Q: What does LDA + Kubo-Greenwood on PBEsol geometries give for randomly placed Mg atoms on Ru sites in RuAl (Pm-3m) (2.8 per 100 lattice sites, or 6% of the Ru sites, atoms at rest, averaged over directions)?
A: The residual resistivity ρ0 is 23.6 μΩ cm and the residual resistivity per unit defect concentration is 8.3 μΩ cm per % of sites.

Q: What does PBEsol + Kubo-Greenwood give for amorphous W48Si12C40 (melt-quenched, atoms at rest) (remark: the same calculation in r2SCAN missed its lab check on glasses; some light atoms bonded to each other; a learned potential made the glass)?
A: The residual resistivity is 177 μΩ cm.

Q: What does r2SCAN + Kubo-Greenwood on PBEsol geometries give for randomly placed Cu atoms on Zr sites in ZrN (Fm-3m) (2.9 per 100 lattice sites, or 6% of the Zr sites, atoms at rest, averaged over directions)?
A: The residual resistivity ρ0 is 15.3 μΩ cm and the residual resistivity per unit defect concentration is 5.3 μΩ cm per % of sites.

Task: estimate the PBEsol + Kubo-Greenwood result for tin atoms randomly occupying silicon lattice sites in TiSi2 (Fddd, no. 70) (2.9 defects per 100 lattice sites, i.e. 4% of the Si sublattice, static lattice, directionally averaged) (remark: the extrapolation to zero broadening is over 20% unsure; may be somewhat high, as the method gives the perfect crystal a resistivity too).
Answer: residual resistivity ρ0 7.3 μΩ cm and residual resistivity per unit defect concentration 2.6 μΩ cm per % of sites

Q: What does r2SCAN + Kubo-Greenwood on PBEsol geometries give for niobium atoms randomly occupying ruthenium lattice sites in Ru (P63/mmc, no. 194) (c = 12.0/100 per lattice site, no phonons, direction-averaged)?
A: The residual resistivity ρ0 is 35.1 μΩ cm and the residual resistivity per unit defect concentration is 2.9 μΩ cm per % of sites.

Task: estimate the PBEsol + Kubo-Greenwood result for randomly distributed N interstitials in AlIr (Pm-3m, no. 221) (concentration of 11.8 per 100 lattice sites, initially placed at the site identified by a DFT search, no lattice vibrations, isotropic average) (remark: not checked against measurements; spin-orbit coupling, which is left out, would probably raise it; the interstitials may not be on their most stable site; another site could change it twofold or more; many interstitials left their starting site; not fully relaxed).
Answer: residual resistivity ρ0 186 μΩ cm and residual resistivity per unit defect concentration 16 μΩ cm per % of sites

Q: What does LDA + Kubo-Greenwood on PBEsol geometries give for randomly placed Sn atoms on Ir sites in Ir (Fm-3m) (12.0 per 100 lattice sites, atoms at rest, averaged over directions)?
A: The residual resistivity ρ0 is 56.5 μΩ cm and the residual resistivity per unit defect concentration is 4.7 μΩ cm per % of sites.

Q: What does LDA + Kubo-Greenwood on PBEsol geometries give for Ru24Ta36N40 (amorphous) (melt-and-quench structure, atoms held fixed) (remark: the same calculation in r2SCAN missed its lab check on glasses; the true value may be far higher, owing to localization; not fully relaxed; a learned potential made the glass)?
A: The residual resistivity is 326 μΩ cm.

Task: estimate the r2SCAN + Kubo-Greenwood on PBEsol geometries result for palladium atoms randomly occupying rhodium lattice sites in Rh (Fm-3m, no. 225) (c = 5.8/100 per lattice site, no phonons, direction-averaged).
Answer: residual resistivity ρ0 4.0 μΩ cm and residual resistivity per unit defect concentration 0.69 μΩ cm per % of sites

Q: What does PBEsol + Kubo-Greenwood give for Ru65Zr35 (amorphous) (melt-and-quench structure, atoms held fixed) (remark: the same calculation in r2SCAN missed its lab check on glasses; a learned potential made the glass)?
A: The residual resistivity is 128 μΩ cm.

Q: What does LDA + Kubo-Greenwood on PBEsol geometries give for anti-site disordering in AlCo (Pm-3m, no. 221) (Bragg–Williams S = 0.75 (1 perfect order, 0 complete disorder), ferromagnetic initial moments, no thermal vibrations, orientationally averaged, spin-up and spin-down channels conducting in parallel) (remark: not checked against measurements; spin mixing could raise it; functionals differ widely on it; from only two cells)?
A: The residual resistivity ρ0 is 140 μΩ cm.

Task: estimate the LDA + Kubo-Greenwood on PBEsol geometries result for Ru35Ta65 (amorphous) (melt-and-quench structure, atoms held fixed) (remark: the same calculation in r2SCAN missed its lab check on glasses; a learned potential made the glass).
Answer: residual resistivity 126 μΩ cm